[r2SCAN] Ta2W2Mo3 [C2/m]: formation energy = -0.10 eV/atom